Calculated properties

Crystal	System	Functional	Remark	sum of Al atomic spin populations [electrons]	sum of Cl atomic spin populations [electrons]	sum of Ge atomic spin populations [electrons]	sum of O atomic spin populations [electrons]
corundum (aluminum oxide)	Cl-Ge pair (ClO–GeAl), +1 charge state, S = 1/2, symmetry close to C1	HSE06	this charge is never the stable one	0.02	0.07	0.39	0.53